Computed values

HSE06 ΔSCF run on Al₂O₃ on (001) germanium, mean line of the regular Al atoms inside the amorphous Al2O3 in a stack (remark: one small model of the interface) finished: core-level Al 2p binding energy (from the valence band maximum of Ge, calibrated to one measured line) = 74.20 eV